Simulation summary

1. dissociative electron ionisation of an isolated B(SiH₃)Cl₂ molecule giving neutral B(SiH₃)Cl, Cl⁺ and 2 outgoing electrons: CCSD(T)//ωB97X-D3(BJ) (remark: not checked against measurements) thermochemical threshold at 0 K 17.93 eV
2. gas-phase dissociative ionization e⁻ + tBuOH → OtBu + H⁺ + 2 e⁻, parent molecule: tert-butanol: PBE0-D3(BJ)//ωB97X-D3(BJ) thermochemical threshold at 0 K 17.93 eV
3. gas-phase DI channel e⁻ + InBr₃ → 2e⁻ + InBr₂⁺ + Br: PBE0-D3(BJ)//ωB97X-D3(BJ) (remark: not checked against measurements) thermochemical threshold at 0 K 10.94 eV
4. Ru(CO)₃(PH₃)⁻ formation from gaseous Ru(CO)₄(PH₃) by electron-induced dipolar dissociation with loss of CO⁺: B2GP-PLYP-D3(BJ)//ωB97X-D3(BJ) (remark: not checked against measurements) thermochemical threshold at 0 K 13.95 eV
5. gas-phase dissociative ionization e⁻ + TaCl4(dmae) → TaCl4⁺ + dmae + 2 e⁻, dmae: 2-dimethylaminoethoxo: B2GP-PLYP-D3(BJ)//ωB97X-D3(BJ) (remark: not checked against measurements) thermochemical threshold at 0 K 12.34 eV
6. gas-phase DEA reaction TaCl₄ + e⁻ → TaCl₃ + Cl⁻: B2GP-PLYP-D3(BJ)//ωB97X-D3(BJ) (remark: not checked against measurements; a ground state's spin is unsure) thermochemical threshold at 0 K 0.88 eV
7. the gas-phase dissociative electron attachment e⁻ + PH(NHMe)2 → P(NHMe)2⁻ + H: B2GP-PLYP-D3(BJ)//ωB97X-D3(BJ) (remark: not checked against measurements) thermochemical threshold at 0 K 2.75 eV
8. gas-phase dissociative ionization e⁻ + YCl2(OEt) → YCl2 + OEt⁺ (rearranged) + 2 e⁻: r2SCAN-D4//ωB97X-D3(BJ) (remark: not checked against measurements) thermochemical threshold at 0 K 11.28 eV
9. gas-phase DI channel e⁻ + TiCl₃(OH) → 2e⁻ + TiCl₂(OH)⁺ + Cl: PBE0-D3(BJ)//ωB97X-D3(BJ) (remark: not checked against measurements) thermochemical threshold at 0 K 12.37 eV
10. gas-phase dissociative ionization e⁻ + AlMe(NCO) → Al(NCO) + CH3⁺ + 2 e⁻: B2GP-PLYP-D3(BJ)//ωB97X-D3(BJ) (remark: not checked against measurements) thermochemical threshold at 0 K 11.28 eV
11. gas-phase dissociative ionization e⁻ + CuCp(CO) → CuCp⁺ + CO + 2 e⁻: B2GP-PLYP-D3(BJ)//ωB97X-D3(BJ) (remark: not checked against measurements) thermochemical threshold at 0 K 9.79 eV
12. the gas-phase dissociative ionization e⁻ + IrH → Ir⁺ + H + 2 e⁻: PBE0-D3(BJ)//ωB97X-D3(BJ) (remark: not checked against measurements; includes a large, rough spin-orbit shift; a ground state's spin is unsure) thermochemical threshold at 0 K 11.82 eV
13. the gas-phase dissociative electron attachment e⁻ + TaOCl2 → TaCl2⁻ + O: r2SCAN-D4//ωB97X-D3(BJ) (remark: not checked against measurements; a ground state's spin is unsure) thermochemical threshold at 0 K 7.04 eV
14. non-resonant production of the fragment ion pair Co⁻ + CO⁺ by electron impact on gaseous Co(CO): B2GP-PLYP-D3(BJ)//ωB97X-D3(BJ) (remark: not checked against measurements) thermochemical threshold at 0 K 14.16 eV
15. gas-phase dissociative ionization e⁻ + InMe2(NiPr2) → InMe2⁺ + NiPr2 + 2 e⁻: ωB97M-V//ωB97X-D3(BJ) (remark: not checked against measurements) thermochemical threshold at 0 K 8.50 eV
16. the gas-phase ion-pair formation e⁻ + BF2I → BFI⁺ + F⁻ + e⁻: r2SCAN-D4//ωB97X-D3(BJ) (remark: not checked against measurements) thermochemical threshold at 0 K 11.21 eV
17. ion-pair production in the gas phase (e + SiFClBr₂ → SiFClBr⁺ + Br⁻ + e): PBE0-D3(BJ)//ωB97X-D3(BJ) (remark: not checked against measurements) thermochemical threshold at 0 K 8.76 eV
18. the gas-phase dissociative ionization e⁻ + CrOCl4 → CrCl4⁺ + O + 2 e⁻: ωB97M-V//ωB97X-D3(BJ) (remark: not checked against measurements; spin-contaminated) thermochemical threshold at 0 K 12.43 eV
19. gas-phase ion-pair formation e⁻ + MoCpBr → MoBr⁺ + Cp⁻ + e⁻: r2SCAN-D4//ωB97X-D3(BJ) (remark: not checked against measurements) thermochemical threshold at 0 K 10.10 eV
20. gas-phase DI channel e⁻ + CrO₂(NH₂)₂ → 2e⁻ + CrO(NH₂)₂⁺ + O: CCSD(T)//ωB97X-D3(BJ) (remark: not checked against measurements; some of this molecule's thresholds have a large triples correction; a structure keeps a stray imaginary mode; spin-contaminated) thermochemical threshold at 0 K 13.22 eV
21. gas-phase dissociative electron attachment e⁻ + AlCl2(NHtBu) → AlCl2 + NHtBu⁻: ωB97M-V//ωB97X-D3(BJ) (remark: not checked against measurements) thermochemical threshold at 0 K 3.63 eV
22. the gas-phase dissociative electron attachment e⁻ + AsHF → AsF + H⁻: ωB97M-V//ωB97X-D3(BJ) (remark: not checked against measurements) thermochemical threshold at 0 K 2.02 eV
23. ion-pair production in the gas phase (e + WFCl₅ → WCl₅⁺ + F⁻ + e): B2GP-PLYP-D3(BJ)//ωB97X-D3(BJ) (remark: not checked against measurements) thermochemical threshold at 0 K 8.92 eV
24. AuCl⁻ + N₂ channel of dissociative attachment to AuCl(N₂) in the gas phase: PBE0-D3(BJ)//ωB97X-D3(BJ) (remark: not checked against measurements) thermochemical threshold at 0 K -0.82 eV
25. gas-phase ion-pair formation e⁻ + dmamp → (CH3)2NCH2C(CH3)2⁺ (rearranged) + O⁻ + e⁻, parent molecule: 1-dimethylamino-2-methyl-2-propoxyl radical: PBE0-D3(BJ)//ωB97X-D3(BJ) (remark: not checked against measurements) thermochemical threshold at 0 K 8.07 eV
26. gas-phase dissociative electron attachment e⁻ + In(OMe)2 → In(OMe)⁻ + OCH3: CCSD(T)//ωB97X-D3(BJ) (remark: not checked against measurements) thermochemical threshold at 0 K 0.99 eV
27. the gas-phase ion-pair formation e⁻ + SiFClBr2 → SiClBr2⁺ + F⁻ + e⁻: B2GP-PLYP-D3(BJ)//ωB97X-D3(BJ) (remark: not checked against measurements) thermochemical threshold at 0 K 10.68 eV
28. gas-phase dissociative ionization e⁻ + BH(OiPr) → BH + OiPr⁺ (rearranged) + 2 e⁻: ωB97M-V//ωB97X-D3(BJ) (remark: not checked against measurements) thermochemical threshold at 0 K 10.65 eV
29. gas-phase DEA reaction SiF₃(NCO) + e⁻ → SiF₂(NCO) + F⁻: PBE0-D3(BJ)//ωB97X-D3(BJ) (remark: not checked against measurements) thermochemical threshold at 0 K 3.51 eV
30. gas-phase DEA reaction RuCl₃ + e⁻ → RuCl₂ + Cl⁻: ωB97M-V//ωB97X-D3(BJ) (remark: not checked against measurements) thermochemical threshold at 0 K -1.29 eV
31. gas-phase DEA reaction AlH₂(OH₂) + e⁻ → AlH(OH₂) + H⁻: r2SCAN-D4//ωB97X-D3(BJ) (remark: not checked against measurements; a structure keeps a stray imaginary mode) thermochemical threshold at 0 K 1.86 eV
32. gas-phase ion-pair formation e⁻ + GeMe(OH) → GeMe⁺ + OH⁻ + e⁻: ωB97M-V//ωB97X-D3(BJ) (remark: not checked against measurements) thermochemical threshold at 0 K 9.57 eV